Simulation summary

optPBE-vdW predicts that the (110) surface of Ir4Co5 (I4/mmm) (11.0 Å film) (remark: doubtful: it includes the strain energy of another functional's geometry) has a surface energy of 2.79 J/m2.
HISS predicts that V substituting for Pt in B20 PtAl (P213) (1 in 16) has a density of states within about 0.4 eV of the Fermi level of 0.119 states/eV per atom, a spin polarisation near the Fermi level of 4.61 %, a net spin moment of the cell of 3.126 μB and a largest spin moment on one atom of 2.528 μB.
hybrid DFT (HSE06) predicts that Zn3Pt (100) (Pmmn) (slab thickness = 4.4 Å) has a calculated band gap of 0.00 eV.
r²SCAN+D3(BJ) predicts that the (110) facet of caesium hexachlororuthenate(IV) (Cs2RuCl6) (Fm-3m) (slab thickness = 3.6 Å) has a magnetic moment of 0.22 μB/atom.